Simulation summary

| Crystal | Symmetry | Case | Functional | Result | experiment |
|---|---|---|---|---|---|
| ZrTiO4 | Pc | (010) surface, 9.9 Å film | PBEsol | E_surf 0.92 J m-2 | - |
| Pt2InAs | Pmn2_1 | (100)-oriented surface, 5.5 Å film | PBE | work function φ 4.72 eV | - |
| Mg3Se2S | Cmc21 | - | PBEsol | longitudinal acoustic velocity (polycrystalline average) 4.962 km s⁻¹; isotropic aggregate V_S 2.309 km s⁻¹; elastic Debye temperature θ_D 265.2 K | - |
| layered hexagonal AlN | P6_3/mmc | (11-20)-oriented surface, 5.0 Å film | HSE06 | calculated band gap 3.04 eV | bulk AlN (adamantine, P63mc): band gap = 6.2 eV (300 K) |